TaSiP, (100) surface slab, ≈8-Å-thick layer with the outermost Ta substituted by V, indices in the ordered crystal's lattice basis by PBEsol+SOC -> magnetization M 0.06 μB per atom
DyMn<sub>2</sub>Ge<sub>2</sub> [I4/mmm] by r2SCAN meta-GGA -> magnetization M 2.46 μB per atom
NaNiO<sub>2</sub> [P2<sub>1</sub>/c] by r2SCAN meta-GGA -> magnetization M 0.25 μB per atom
stannite Cu<sub>2</sub>FeSnS<sub>4</sub>, (100)-oriented surface, film thickness 13.5 Å by DFT (PBEsol) (remark: not the ground state) -> magnetization M 0.48 μB per atom